Calculated properties

## MgZn7Se8 [#216], La substituting for Mg, ordered alloy
DFT-HSE06 results
dNN(La–Se) at q = +1: 2.79 Å
La off-site displacement, q = +1: 0.77 Å